r2SCAN+rVV10 run on a free-standing (011) film of 8 cation layers cut from polar orthorhombic (Pca21) Hf0.5Zr0.5O2, polar axis c, Hf and Zr in alternate planes, with 1 H2O taken up on each face and 1 × (H⁺ taken off on the positive face and H⁺ added on the negative face) per 37 Å² cell (remark: not checked against measurements) finished: polar displacement in the middle of the film as a fraction of the bulk value, along the bulk displacement direction = 106 %, in-plane cation–anion polar displacement magnitude δ_∥ at the film center = 0.216 Å, polar displacement Δz (cation minus anion) in the central layers of the slab, toward the positive surface = 0.219 Å
r2SCAN+rVV10 run on a free-standing (010) film of 6 cation layers cut from polar orthorhombic (Pca21) HfO2, polar axis c, with 1 × (O replaced by 2 F) on each face per 26 Å² cell (remark: not checked against measurements) finished: polar displacement in the middle of the film as a fraction of the bulk value, along the bulk displacement direction = 107 %, in-plane cation–anion polar displacement magnitude δ_∥ at the film center = 0.309 Å, out-of-plane polar displacement of cations relative to anions at the film centre (magnitude) = 0.000 Å
r2SCAN+rVV10 run on isolated slab with 8 metal-atom layers built from bulk ferroelectric Pca21 ZrO2 in the (011) orientation, polar axis c, with 2 H2O taken up on each face per 38 Å² cell (remark: not checked against measurements; it may have no barrier to the lower form; only metastable) finished: polar displacement in the middle of the film as a fraction of the bulk value, along the bulk displacement direction = 64 %, in-plane cation–anion polar displacement magnitude δ_∥ at the film center = 0.192 Å, polar displacement Δz (cation minus anion) in the central layers of the slab, toward the positive surface = 0.069 Å